- PdCu2Au2 in C2/m: rMS-RPBEl (remark: doubtful: it includes the strain energy of another functional's geometry) heat of formation -0.1 eV/atom
- Ag3SiTe4 in Pmn21: GGA-PBEsol heat of formation 0.0 eV/atom
- SrCuCrAs2 in I-4m2: MACE-MPA-0 (machine-learned potential) heat of formation -0.5 eV/atom
- Cu2GeSSe2 in Cmc21: r²SCAN heat of formation -0.3 eV/atom